Computed values

1. Ba2BiInSe5 (space group Cmc21, #36), Mn replacing In: r²SCAN+rVV10 with HSE06 band edges (0/1+) thermodynamic transition level above the valence band edge 0.17 eV, donor ionization energy (0/1+) 1.62 eV
2. CuCrP2S6 (space group P21/c): r²SCAN+rVV10 calculated bandgap energy 1.47 eV